First-principles data

DFT-r2SCAN predicts that Pd6InPo (P4/mmm, no. 123) has a formation energy of -0.3 eV/atom. VASP (PBEsol with hybrid band edges) gives 4H-SiC, doped with 10^18.95 cm⁻³ Al, grown at 1900 °C with anion share 1 (remark: in holes, at the solubility limit) a doping limit in cm⁻³ (log10) of 17.52. DFT-r2SCAN predicts that BiCd2GaO6 (R3, no. 146) has a density ρ of 7.85 g/cm³, an energy relative to the most stable decomposition products of 50 meV/atom and an E_coh of 3.73 eV/atom. DFT-r2SCAN predicts that ThOsIrP2 (P4/nmm) has a magnetization M of 0.0 μB per atom. r2SCAN+rVV10 gives EuScSb (I4/mmm, no. 139) a formation energy of -1.0 eV/atom. DFT-r2SCAN gives Cs3InV2O8 (P-3m1, no. 164) a density ρ of 4.81 g/cm³, an energy relative to the most stable decomposition products of 3 meV/atom and an E_coh of 5.00 eV/atom. DFT-r2SCAN predicts that Cu2ZnSc2S5 (R3m, no. 160) has a formation energy of -1.4 eV/atom. PBE with harmonic transition-state theory and trapping gives deuterium dissolved in a dilute Ir–Ti alloy (10 ppm Ti) at +1.2 GPa and 500 °C (remark: positive pressure is hydrostatic tension) a log10(D_app [m²/s]) of -9.732. DFT-r2SCAN gives CsTaNbS4 (P2_1/m, no. 11) a density ρ of 5.03 g/cm³, an energy relative to the most stable decomposition products of 91 meV/atom, an E_coh of 5.19 eV/atom and an electronic DOS g(EF) of 0.20 per eV per atom. DFT-r2SCAN gives ZrO2: monoclinic ZrO2 with 1 C and 1 Y added, and 1 Zr removed, in charge state −1, structure ac316b an E_rel (start = 0) of -0.47 eV. r2SCAN+rVV10 predicts that MgZn2(CO3)3 (C2/c, no. 15) has an average volume per atom of 9 A^3/atom. r2SCAN+rVV10, averaged at 300 K gives ScInF6 (R-3, no. 148) an average hole effective mass of 9.89 m_e.